The reaction SiHCl3(g) → SiHCl2* + Cl* (dissociative adsorption; the two halves go to the two atoms of one dimer) at whichever two nearby dimer atoms give the lowest path (bare Ge and bare Ge) on clean silicon(001)-2×1 with its top two layers of germanium (2.36 nm² cell) was studied in r2SCAN+rVV10 (remark: not checked against measurements), where its E_ads before reaction (negative = bound) equals -0.41 eV and its E(product) − E(separated reactants) equals -1.62 eV.
The reaction H(g) + Cl* → HCl(g) (abstraction by a radical) at a surface Si atom on Cl-passivated Si(111) (1.15 nm² cell) was studied in HSE06-D3(BJ)//r2SCAN+rVV10 (remark: not checked against measurements), where its E_ads before reaction (negative = bound) equals -0.02 eV, its reaction energy ΔE, separated reactants → separated products equals -0.37 eV, its reaction energy excluding product desorption (separated reactants to adsorbed products) equals -0.65 eV and its product desorption energy equals 0.29 eV.
Within rev-vdW-DF2//r2SCAN+rVV10, the etch step CH2F2(g) → CH2F (on 1 O and 1 Zn) + F (on 1 Zn) (CH2F2 breaking its C-F bond) on adsorbate-free wurtzite-type ZnO(10-10) (1.34 nm² cell) (remark: not checked against measurements) is found to have an adsorption energy E_ads before reaction (negative = exothermic) of -0.52 eV and an energy change on forming the product from the separated reactants of -1.38 eV.
The etch step (*O)Si(OH)3 + H3PO4(g) → *OH + Si(OH)3(OPO(OH)2)(g) (H3PO4 breaking the last Si-O back bond; once the site has reacted with 2 H2O) on a-SiO2 (4.1 OH/nm²) (at the Si that starts bonded to O at 1.61, O at 1.61, O at 1.63 and O at 1.65 Å, whose 1.63 Å bond breaks, 1.45 nm² cell) was studied in HSE06-D3(BJ)//r2SCAN+rVV10 with a ωB97M-V cluster correction (remark: not checked against measurements; one patch of a glass that a learned potential made; one site of one small amorphous model; the surface is metastable, as it has a lower form), where its adsorption energy E_ads before reaction (negative = exothermic) equals -1.58 eV, its overall reaction energy (isolated reactants to isolated products) equals 0.44 eV, its final-state energy relative to the separated reactants (products still adsorbed) equals -0.77 eV and its desorption energy of the gas-phase product equals 1.22 eV.
Within rev-vdW-DF2//r2SCAN+rVV10, the etch step HBr(g) → Br (on 1 Si) + H (on 1 N) (HBr splitting its H-Br bond, starting over Si and N) on clean (0001) facet of β-Si3N4 (1.50 nm² cell) (remark: not checked against measurements; the surface is metastable, as it has a lower form) is found to have an E_ads before reaction (negative = bound) of -0.79 eV and an energy of the product relative to the separated reactants of -3.28 eV.